Simulation summary

With RS-DDH, we obtain for C6H6BIO2 [P-1, no. 2] a calculated minimum direct band gap of 5.818 eV.
Calculations on MgZn5S6 [C222] (-3% uniaxial strain along [001]) with evGW0@PBEsol yield a calculated minimum direct band gap of 3.686 eV and a median photon energy hν for optical transitions of 7.862 eV.